At the DFT (LDA) level, Lu2S2Te (010) [Immm] (t_film = 13.1 Å) shows an electron affinity χ of 3.91 eV.

According to hybrid DFT (HSE06), Ir4Al (001) [I4/m] (t_film = 9.6 Å) has a calculated band gap E_g of 0.00 eV.

At the DFT-PBEsol level, RhCu4Al5 (110) [P4/m] (t_film = 18.6 Å) shows a calculated band gap E_g of 0.00 eV.

According to DFT (r2SCAN), Br substituting for Te in Ag2ZnGeTe4 [I-42m] (1 in 16) has a ΔE_sub of -0.33 eV.